Computed values

LDA + Landauer transport run on Mn at the Σ3 (111)[1-10] symmetric tilt grain boundary in bcc Mo, substituting for Mo, 5.82 solute atoms per nm² (remark: the same calculation in r2SCAN missed its lab check on pure metals' clean boundaries; the functionals differ widely on the added resistance; what a magnetic solute adds depends strongly on the functional; the functionals differ on the solute's moment; may not be converged; its magnetic state is unsure) finished: spin-up specific resistance = 2.18 fΩ m², AR_↓ = 2.18 fΩ m²
RPBE//r2SCAN+rVV10 run on fluorinated In2O3(111) surface of the bixbyite phase at a F coverage of 3.4 nm⁻², reaction In* + F* + HBr(g) → InBr* + HF(g) at a top In atom (originally bonded to 3 O and 3 F), simulation cell with a 1.78 nm² cross-section parallel to the surface (remark: not checked against measurements) finished: reaction energy of the ligand uptake step = -0.31 eV
transition-state theory on r2SCAN+rVV10 run on bare a-InGaZnO4, etch step PF3(g) → F (on 1 In and 1 Zn) + PF2 (on 1 O) (PF3 breaking its P-F bond), computational cell spanning 1.16 nm² in the surface plane (remark: not checked against measurements; one patch of a glass that a learned potential made) finished: log10(r/s⁻¹) for barrier crossing per vacant site from the gas at 1 Torr and 250 °C = 3.3, log10(r/s⁻¹) for barrier crossing per vacant site from the gas at 1 Torr and 600 °C = 2.4, log10 of the forward rate constant (s⁻¹) at 25 °C, starting from the adsorbed reactant = 4.6, log10 of the forward rate constant (s⁻¹) at 250 °C, starting from the adsorbed reactant = 7.5, log10 of the forward rate constant (s⁻¹) at 600 °C, starting from the adsorbed reactant = 9.0
r2SCAN+rVV10//rev-vdW-DF2 run on the reaction iPr-amd* + NH3* → HiPr-amd* + NH2* on Cu(111), HiPr-amd: N,N'-diisopropylacetamidine, iPr-amd: N,N'-diisopropylacetamidinate (remark: not checked against measurements) finished: ΔE_rxn (species adsorbed separately) = 0.40 eV
ωB97M(2)//PBE0-D3(BJ) run on gas-phase reaction GeH3(NEt2) → GeH3(NHEt) + C2H4 (remark: not checked against measurements) finished: one-step enthalpic barrier at 298 K = 267.9 kJ mol⁻¹
r2SCAN run on In-Ga-Zn oxide (amorphous, 2:1:1 metal atomic ratio), O atom (bonded to 3 In; 3.22 Å from the defect) at an O vacancy (charge +2; the missing O was bonded to 2 In and 1 Zn; nearest metals In at 2.5 Å, In at 2.5 Å, Zn at 2.6 Å, Ga at 2.7 Å and Ga at 3.4 Å) (remark: not checked against measurements; a learned potential made the glass; without the cell's charged background, about 0.2 eV higher per unit of positive charge; with the core hole its sign may differ) finished: O 1s BE shift (initial state only) vs. mean O BE of the defect-free film = -0.35 eV, change in the atom's initial-state O 1s binding energy on introducing the defect = 0.17 eV
DD-r2SCAN run on zircon (ZrSiO4), zirconium–oxygen divacancy, energetically preferred configuration in each charge state (remark: not checked against measurements) finished: charge-state transition level (0/2−) referenced to the VBM = 2.28 eV, pressure coefficient of the (0/-2) transition level relative to the valence band maximum = 12 meV/GPa, pressure dependence of the (0/-2) level depth below E_C, d(E_C − E_T)/dP = 15 meV/GPa
r2SCAN+rVV10 run on Hf0.5Zr0.5O2 (T phase, P42/nmc symmetry), no applied stress, one SQS realization with cell contents Hf16Zr16O64 finished: mass density = 8.328 g cm⁻³, effective frequency of the polar phonons = 178 1/cm
r2SCAN+rVV10 run on OH-terminated amorphous Al2O3 (restructured, HCl uptake of 3.6 molecules nm⁻²), reaction HCl(g) → HCl(surface, split or whole), simulation cell with a 1.11 nm² cross-section parallel to the surface (remark: not checked against measurements; a rebuilt layer, which a real surface needn't reach; one patch of a glass that a learned potential made) finished: coverage-averaged reaction energy, 0 → this coverage = -1.24 eV, mean reaction energy between 1.8 nm⁻² and this coverage = -1.09 eV
optB88-vdW//rev-vdW-DF2 run on surface reaction Si(CH3)3(OH)_ads → Si(CH3)2(OH)_ads + CH3_ads over Ru(0001) (remark: the same calculation in rev-vdW-DF2 missed its lab check) finished: energy barrier for the surface reaction from the adsorbed initial state = 0.93 eV, saddle-point energy with respect to the gaseous reactant = -0.06 eV
r2SCAN + Landauer transport run on fluorite CoSi2 Σ11 (113)[1-10] symmetric tilt boundary with Ta replacing Si, segregant areal density 1.07 nm^-2 (remark: this method missed its lab check on pure metals' clean boundaries; may not be converged) finished: added area-specific resistance vs. the undoped boundary = 0.49 fΩ m², specific resistance = 2.48 fΩ m², average reflection probability R = 66.5 %, area-normalised Landauer conductance, G/A = 0.2686 ×10¹⁵ S/m²
PBE0-D3(BJ)//ωB97X-D3(BJ) run on dissociative electron capture by gaseous WCl4Br to give WCl4⁻ and atomic bromine (remark: not checked against measurements) finished: 0 K thermochemical threshold energy = 0.05 eV
r2SCAN run on diamond cubic Si (Fd-3m), Ni on Si's site, net spin 1 μB at charge +1 and 0 μB at charge 0 (remark: the spin is unsure; such values missed their lab check) finished: reorganisation energy λ for q = +1, starting at the q = 0 equilibrium geometry = 0.10 eV, S_HR in charge state +1, from the geometry of charge state 0 = 7.9, energy of the effective phonon mode at charge +1, 1D configuration coordinate for the +1/0 transition = 13 meV, reorganisation energy λ for q = 0, starting at the q = +1 equilibrium geometry = 0.11 eV, S_HR in charge state 0, from the geometry of charge state +1 = 6.4, energy of the effective phonon mode at charge 0, 1D configuration coordinate for the +1/0 transition = 17 meV
ωB97M-V//ωB97X-D3(BJ) run on gas-phase dissociative electron attachment e⁻ + Hf(SiMe3)(OMe)3 → Hf(SiMe3)(OMe)2⁻ + OCH3 (remark: not checked against measurements) finished: 0 K thermochemical threshold energy = 5.06 eV
PBEsol run on 4H-silicon carbide, Se substitutional on C, 4H phase, neutral defect on the C h site (remark: from a small supercell, whose images affect the defect strongly) finished: on-site IFC of Se (softest axis) = 15.4 eV/Å², on-site IFC of Se (intermediate axis) = 20.2 eV/Å², on-site force constant of Se along the stiffest direction = 20.2 eV/Å²
BEEF-vdW on rev-vdW-DF2 geometries run on (-111) face of bare monoclinic HfO2, ordered monolayer of the amine C12H27N (R-NH2 → RNH2*, R = dodecyl), surface density 4.58 molecules per nm², 2 in each cell (remark: not checked against measurements) finished: ΔE_rxn per molecule (vs uncoated surface + gas, negative if favourable) = -1.20 eV
r2SCAN run on In-Ga-Zn oxide (amorphous, 1:2:1 metal atomic ratio), In atom (neighbours O at 2.09, 2.18, 2.20, 2.22 and 2.23 Å; nearest metal Ga at 3.26 Å; 2.3 Å from the defect) at an O vacancy (charge +1; the missing O was bonded to 2 In and 1 Ga; nearest metals Ga at 1.9 Å, In at 2.2 Å, In at 2.3 Å, Zn at 2.9 Å and In at 3.7 Å) (remark: a learned potential made the glass; this form is never the stable one in HSE06) finished: s-like net spin within the atom's PAW radius = 0.006 electrons, p component of the local spin magnetization in the PAW sphere = 0.006 electrons, local d spin magnetization in the PAW sphere = 0.004 electrons
PBEsol ΔSCF on r2SCAN+rVV10 geometries run on clean (10-10)-oriented GaN surface, O atom (in C2H3O2; bonded to C, and to Ga of the surface; one of 2 alike) of reacted acetic acid (split into C2H3O2 (on Ga) and H (on N)), adsorbed at a surface density of 1.01 × 10¹⁴ per cm² (remark: its lab check passed, but had no case like this; other products may be lower) finished: O 1s XPS peak position on a binding-energy scale zeroed at the adsorbate-free surface's vacuum level and calibrated with one measured line = 537.57 eV
r2SCAN+rVV10 run on α-cristobalite SiO2(101) with 4.9 single silanols per nm², band of the antisymmetric Mo-Cl stretch of Cl bonded to Mo (the higher in wavenumber of 2 such; one mode per cell) at the reacting site before the step O-MoCl4* + H2O + H2O → O-MoCl3(OH)* + HCl + H2O (earlier: MoCl5 binds at O-H and loses Cl as HCl), 1.6 nm² cell (remark: such values missed their lab check in r2SCAN+rVV10) finished: harmonic vibrational frequency = 434 1/cm
r2SCAN-D4//ωB97X-D3(BJ) run on the gas-phase ion-pair formation e⁻ + ReO2H → ReO2⁺ + H⁻ + e⁻ (remark: not checked against measurements; a ground state's spin is unsure) finished: 0 K thermochemical threshold energy = 11.78 eV
r2SCAN with half a core hole run on amorphous In-Ga-Zn oxide (In:Ga:Zn = 1:1:4), O atom (neighbours Zn at 1.89 Å (which has 4 O), Zn at 1.99 Å (4 O), Zn at 2.03 Å (4 O), Zn at 2.08 Å (4 O)), defect-free, quenched sample 4, 1 eV broadening, energy scale calibrated to ZnO's measured peak (remark: not checked against measurements; a learned potential made the glass) finished: O K-edge XAS peak cross-section (1st of 3 peaks) = 1.16 Mb, maximum cross-section σ_max of O K-edge absorption peak 2 of 3 = 0.74 Mb, photoabsorption cross-section σ at the 3rd of 3 O K-edge peaks = 0.47 Mb
r2SCAN run on N_O defect in a-In-Ga-O (In/Ga = 1/5), Ga–O bond distances of 1.84, 1.90 and 1.98 Å at this oxygen site before the defect is introduced (remark: a learned potential made the glass; not checked against measurements, and a related check on crystals missed; a single hole may be bound too weakly; one site in one model) finished: charge-state transition level (+/0) under the CBM = 0.85 eV, charge-state transition level (+/0) referenced to the VBM = 1.24 eV
r2SCAN+rVV10 run on wz-AlN with a cation-site Y concentration of 33.3%, film orientation (0001), +3% biaxial strain, single quasi-random Al32Y16N48 supercell, mono-domain (remark: not checked against measurements) finished: e33 = 2.51 C/m2, e31 = -0.60 C/m2, e15 = -0.21 C/m2, e31,f piezoelectric coefficient of a substrate-clamped film = -2.00 C/m2
r2SCAN+rVV10 run on β-Si3N4(0001) surface terminated with 6.0 NH2 and 6.0 NH per nm², band of the bend of CH bonded to two C and Hf (the 4th highest in wavenumber of 5 such; 5 modes per cell) at the reacting site after the step N-H* + Hf(MeCp)2Me(OMe) → N-Hf(MeCp)2(OMe)* + CH4, cell covering 1.5 square nanometres (remark: such values missed their lab check in r2SCAN+rVV10; the product may have lower forms) finished: intensity-weighted centroid of the harmonic frequencies = 892 1/cm, harmonic wavenumber ν̃ of the deuterated analogue (D instead of H) = 698 1/cm
harmonic transition-state theory on optB88-vdW//rev-vdW-DF2 run on CCF2* → CCF* + F* on Ir(111) (remark: the same calculation in rev-vdW-DF2 missed its lab check on barriers) finished: 200 °C forward rate constant, log10(k/s⁻¹) = 4.1, 300 °C forward rate constant, log10(k/s⁻¹) = 5.6, 400 °C forward rate constant, log10(k/s⁻¹) = 6.7, log10 of the backward rate constant in site⁻¹ s⁻¹ at 300 °C and unit coverages = 10.5
HSE06 run on yttrium and fluorine co-doped monoclinic HfO2 (P21/c) with cation-site and anion-site dopant fractions of 12.5% and 6.25% respectively, no applied stress, one SQS realization with cell contents Hf28Y4O60F4 (remark: not checked against measurements) finished: calculated E_g (counting any defect levels) = 5.9 eV
r2SCAN run on GaAs (space group F-43m) doped with 6.9×10²⁰ cm⁻³ Ge occupying 3.12% of the As sublattice, periodic charge-neutral doping, pristine r2SCAN lattice constants, SOC not included (remark: the same calculation in HSE06 missed its lab check) finished: energy upshift ΔE of the fundamental absorption edge = 0.361 eV, m*_h,opt = 0.405 m0, ħω_p = 1.53 eV
scalar-relativistic r2SCAN run on isolated neutral V–Lu diatomic system, head-on approach along the lowest potential curve found, at the stated c.m. energy (remark: not checked against measurements; r2SCAN's free V atom has a configuration that isn't the lowest in CCSD(T)) finished: turning-point distance for a collision energy of 1 eV = 1.827 Å, turning-point distance for a collision energy of 3 eV = 1.693 Å, turning-point distance for a collision energy of 10 eV = 1.494 Å, turning-point distance for a collision energy of 30 eV = 1.288 Å, turning-point distance for a collision energy of 100 eV = 1.040 Å
r2SCAN+rVV10 run on HfSiO4 in non-crystalline form, reaction Si-O + H2O → Si-OH + H-O of one molecule with one Si-O bond, one site picked for a low-lying product, d(Si–O) = 1.68 Å, ∠Si–O–Si = 130°, attacked Si bound to 4 O, leaving O to 2 Si (remark: this method missed its lab check on reaction energies; a learned potential made the glass; other bonds change too; the search is unsure in glasses with a metal) finished: reaction free energy (25 °C, 1 bar of each gas) = -0.43 eV, reaction free energy (400 °C, 1 bar of each gas) = 0.20 eV, reaction free energy (900 °C, 1 bar of each gas) = 1.01 eV
r2SCAN+rVV10 run on bare (10-10) face of hexagonal wurtzite ZnO, reaction Zn* + 2 HCl(g) + NH3(g) → Zn vacancy holding 2 H + ZnCl2(NH3)(g) at a top Zn atom (originally bonded to 3 O), simulation cell with a 1.34 nm² cross-section parallel to the surface (remark: not checked against measurements) finished: overall reaction energy per removed atom = -2.10 eV
r2SCAN on HSE06 geometries run on monoclinic zirconium dioxide (P2_1/c), C substitutional on O, charge +1, spin 1/2, on the O site with 3 Zr at a mean 2.09 Å, about C1 symmetry, nucleus: Zr with 6 O at 2.08 to 2.26 Å and 1 C at 2.29 Å, 2.29 Å from the atom with the most spin (remark: this charge is never the stable one) finished: ⁹¹Zr quadrupole coupling constant C_Q = -53.2 MHz, spin density integrated over the atom's Voronoi cell = 0.010 electrons
r2SCAN+rVV10 run on amorphous MoO3 with 4.1 OH per nm² (a model of molybdenum's native oxide), reaction O-H* + HfCpCl3 → O-Hf(C5H5)Cl2* + HCl (HfCpCl3 = trichloro(cyclopentadienyl)hafnium), 1.46 nm² cell (remark: one patch of a glass that a learned potential made) finished: Bader charge on the reacting H atom in the transition state = 0.40 e, Bader charge on the reacting Hf atom in the transition state = 2.44 e, Bader charge on the reacting Cl atom in the transition state = -0.36 e